DFT results

Ga3Al5N4P4 [Pm] by HSE06 → calculated energy gap between occupied and unoccupied states 0.561 eV
SrFe2OSe2 [Pmmn] by r²SCAN (remark: not the ground state) → calculated energy gap between occupied and unoccupied states 0.000 eV
PbZrO3 [Imma], neutral O self-interstitial, 30-atom cell by HISS → calculated energy gap between occupied and unoccupied states 1.960 eV, M_tot per cell 2 μ_B, largest on-site spin moment 1.310 μ_B
Cd4Hg2SeTe5 [P3m1], neutral Cd-on-Hg antisite (next to 1 Se and 3 Te), 36-atom cell by optB88-vdW → calculated energy gap between occupied and unoccupied states 0.000 eV
NaSe [P63/mmc], Sb dopant on a Se site, 1 in 16 by PBEsol → calculated energy gap between occupied and unoccupied states 0.000 eV
Si5C7 [Pm], neutral vacancy on the C sublattice (site 5 of 7), 24-atom cell by HSE06 → calculated energy gap between occupied and unoccupied states 0.000 eV
wurtzite InAs, Mg dopant on an In site, 1 in 24 by PBEsol → calculated energy gap between occupied and unoccupied states 0.000 eV
In2GaSb3 [P3m1], Sn dopant on a Sb site (site 4 of 6), 1 in 18 by PBEsol → calculated energy gap between occupied and unoccupied states 0.000 eV
In5Al3Sb8 [Cm], neutral vacancy on the Sb sublattice (site 6 of 8), 48-atom cell by r2SCAN+rVV10 → calculated energy gap between occupied and unoccupied states 0.000 eV
reidite (ZrSiO4), Cr dopant on a Zr site, 1 in 8 by HSE12s → calculated energy gap between occupied and unoccupied states 1.595 eV, M_tot per cell 2 μ_B, largest on-site spin moment 2.114 μ_B
CsKCd2P2 [P-3m1], neutral vacancy on the P sublattice, 24-atom cell by HSE06 → calculated energy gap between occupied and unoccupied states 0.000 eV
BeCu2GeTe4 [I-4], neutral Ge interstitial, 40-atom cell by r2SCAN0 → calculated energy gap between occupied and unoccupied states 1.387 eV